formula; space group; case; method; remark; result
BaPbTe2; R3m, No. 160; -; DFT-LDA; -; heat of formation -1.00 eV atom⁻¹
Zr5V; C2/m, No. 12; -; MACE-MPA-0 (machine-learned potential); -; average volume per atom 21.8 Å³/atom
MgFePt2; P4/mmm, No. 123; -; HSE06 hybrid DFT; doubtful: the run may have ended in a false, metastable or unconverged electronic or spin state; "DOS within ~0.4 eV of E_F 0.270 states/eV per atom; spin polarisation near the Fermi level -36.12 %; largest single-site spin moment (m_max) 3.689 μB"
Mg2H2O3; P-3m1, No. 164; uniaxially strained by -3% along [11-20]; PET-OMAD-S+D3(BJ) (machine-learned potential); -; "E(ε) − E(0) 4.821 meV per atom; σ (uniaxial, tension positive) -6.426 GPa"